Formula	Theory	Remark	Relative energy of substitutional O, referenced to the most stable O state there [eV]	Relative energy of interstitial O, referenced to the most stable O state there [eV]
lattice diffusion of O in Ru	RPBE+D4	the same calculation in r2SCAN missed its lab check	0.35	0.00